H6KRbSi2 in R-3m | r²SCAN | net magnetization: 0.00 μB per atom
spinel CdIn2O4 in Fd-3m | r²SCAN | net magnetization: 0.00 μB per atom
potassium magnesium trichloride in Pm-3m | r²SCAN+rVV10 | net magnetization: 0.00 μB per atom
O7PbV2 in R-3 | r²SCAN+U | net magnetization: 0.00 μB per atom
CaCl6Mg2 in P-31m | r²SCAN+rVV10 | net magnetization: 0.00 μB per atom
CaF6Li2Mg in I4_1/acd | r²SCAN | net magnetization: 0.00 μB per atom
beta-BiCsS2 | r²SCAN+rVV10 | net magnetization: 0.00 μB per atom
delafossite CuTaN2 in R-3m | r²SCAN | net magnetization: 0.00 μB per atom
AlCuS4Zn2 in Pnma | B3LYP | net magnetization: 0.00 μB per atom
TlScTe2 in R-3m | r²SCAN+rVV10 | net magnetization: 0.00 μB per atom
disilver chromate in Fddd | r²SCAN+rVV10 | net magnetization: 0.00 μB per atom
lead hexafluorozirconate in Cmme | r²SCAN | net magnetization: 0.00 μB per atom
CaNi4Y in F-43m | PBE | net magnetization: 0.00 μB per atom
ClO4PbRe in Pmn2_1 | HSE06+D3 | net magnetization: 0.00 μB per atom
dihafnium nitride in P-3m1 | r²SCAN | net magnetization: 0.00 μB per atom
BaCsInTe3 in C2/m | LDA | net magnetization: 0.00 μB per atom